{"formula": "InNbO₃", "case": "neutral vacant In site (Va_In) in a sheet, supercell of 30 atoms", "xc": "r2SCAN meta-GGA", "net spin magnetic moment per cell [μB]": 1}
{"formula": "Ga₆Al₂As₇Sb", "sg": "Pmm2, No. 25", "case": "neutral vacant As site (Va_As) (site 2 of 4), supercell of 32 atoms", "xc": "DFT (PBEsol)", "remark": "doubtful", "net spin magnetic moment per cell [μB]": 0.184, "largest atomic spin magnetic moment [μB]": 0.019}
{"formula": "Nb₆PtGa (100)", "sg": "I4/mmm, No. 139", "case": "film thickness 4.8 Å", "xc": "HSE06 hybrid DFT", "theoretical E_gap [eV]": 0.00}
{"formula": "MgLaAgIn (110)", "sg": "F4̄3m, No. 216", "case": "film thickness 12.9 Å", "xc": "r2SCAN meta-GGA", "surface formation energy [J/m^2]": 0.84}